First-principles data

crystal  space group  case  functional  remark  result
Zn5Se4Te  I-4m2  (100) surface, 4.1 Å film  HSEsol  -  electron affinity 3.0 eV
orthorhombic platinum digermanide (PtGe<sub>2</sub>)  Pnnm  neutral Pt on the Ge site (Pt<sub>Ge</sub>), supercell of 24 atoms  vdW-DF-cx  -  density of states within about 0.4 eV of the Fermi level 0.418 states/eV per atom
(001) delta-hafnium nitride surface  -  13.6 Å thick  RPBE  doubtful: it includes the strain energy of another functional's geometry  surface energy 1.3 J/m²
rock-salt magnesium sulfide  Fm-3m  neutral Mg monovacancy (V<sub>Mg</sub>), supercell of 54 atoms  PBE0  -  largest spin moment on one atom 0.107 μB
(100) orthorhombic Ti<sub>2</sub>CSi surface  Pmn2<sub>1</sub>  4.5 Å thick  GGA-PBE  -  work function 3.9 eV
(110) tetragonal ordered Sc<sub>0.5</sub>In<sub>0.5</sub>N surface  P4/mmm  6.8 Å thick  HSE  -  ionization potential 4.1 eV
In2AlP2As  P3m1  Ge substituting for P (next to 3 Al and 1 In), 1 in 8  RPBE+D3  doubtful: it includes the strain energy of another functional's geometry  substitution energy 1.6 eV
trigonal Ti<sub>3</sub>SrBa<sub>2</sub>O<sub>9</sub>  P-3m1  -  GGA-PBE  doubtful: it includes the strain energy of another functional's geometry  formation energy -3.1 eV per atom